Ga2 Lu1 in Imma; DFT-r2SCAN; E_f -0.63 eV/atom
Au4 Hg2 Tl1 in R-3m; DFT-r2SCAN; E_f 0.01 eV/atom
D0a NbPt3; DFT-PBE; E_f -0.67 eV/atom
TeBr2Cl2 in I-42m; r2SCAN+rVV10; E_f -0.60 eV/atom
Cs1 F4 La1 in P4/mmm; DFT-r2SCAN; E_f -3.95 eV/atom
H1 S1 Ta1 in P-3m1; DFT-PBEsol; E_f -0.74 eV/atom
Ac3 La1 Sb2 in P-4m2; DFT-r2SCAN; E_f -0.94 eV/atom
Ga1 Hf1 S5 Sc1 in P-3m1; r2SCAN+rVV10; E_f -1.60 eV/atom
Ir4 K3 Sb4 in I-43m; DFT-r2SCAN; E_f -0.32 eV/atom
wurtzite-derived Mg2SbN3 in Cmc21; DFT-HSE06; E_f -0.39 eV/atom
Br4 Nb1 O2 V1 in C2; r2SCAN+rVV10; E_f -1.67 eV/atom
chalcopyrite NaPN2 in I-42d; r2SCAN+rVV10; E_f -0.86 eV/atom
defect chalcopyrite mercury thiogallate in I-4; DFT-r2SCAN; E_f -0.68 eV/atom
silicon diselenide in I-42d; r2SCAN+rVV10; E_f -0.50 eV/atom [measured: SiSe2 (phase not stated): formation enthalpy = -177.6 kJ/mol (single crystal, 298.15 K, fluorine combustion calorimetry)]
Cs1 Cu4 S2 Se1 in P4/mmm; DFT-r2SCAN; E_f -0.51 eV/atom
indium oxychloride in Pmmn; vdW-DF3-opt2; E_f -1.54 eV/atom